First-principles data

compound, space group, system, functional, remark, result
K2CdSiS3Te, Cm, at the lattice parameters of Ag2CdSiS3Te, DFT-r2SCAN, -, lowest zone-center optical phonon frequency (negative if imaginary) -40.30 1/cm
Ag2HgSiS4, I-42m, -, DFT-PBEsol, doubtful, "mean clamped-ion dielectric constant 8.451; lattice thermal conductivity at 300 K, averaged over x, y and z 0.615 W/mK; κ_lat ⊥ c at 300 K 0.640 W/mK; isotopically pure lattice thermal conductivity κ_pure at 300 K, averaged over x, y and z 0.617 W/mK; direction-averaged n(0) 2.907"
Au5Sn2, P4/mmm, -, MACE-MPA-0 (machine-learned potential), -, Hill shear modulus 3.46 GPa; Young's modulus (Voigt–Reuss–Hill average) 10.22 GPa; c11 84.95 GPa; c12 77.20 GPa; c13 78.51 GPa; c33 88.66 GPa
ordered Hg0.75Zn0.25Se, R3m, -, DFT-PBEsol, without LO-TO splitting, ω_max(Γ) 213 1/cm